Computed values

Al10 Mg1 O16 in Cm; HSE06 (remark: with a line 95% as strong at 489 cm⁻¹); frequency of the most intense IR-active phonon with the HSE06 hybrid functional: 527 1/cm
Ba1 F8 La2 in C2/m; HSE06; frequency of the most intense IR-active phonon with the HSE06 hybrid functional: 234 1/cm; maximum IR mode intensity calculated with HSE06: 900 km/mol per formula unit; volume-normalised total infrared band strength at the HSE06 level: 17.71 km/mol per Å³; HSE06 intensity of the strongest IR band as a share of the total IR intensity: 29 %; highest Γ-point phonon frequency without LO–TO splitting (HSE06): 414 1/cm
NaCN2H in Pbcm; HSE06; frequency of the most intense IR-active phonon with the HSE06 hybrid functional: 2202 1/cm; maximum IR mode intensity calculated with HSE06: 1185 km/mol per formula unit; volume-normalised total infrared band strength at the HSE06 level: 38.31 km/mol per Å³; HSE06 intensity of the strongest IR band as a share of the total IR intensity: 51 %; highest Γ-point phonon frequency without LO–TO splitting (HSE06): 3515 1/cm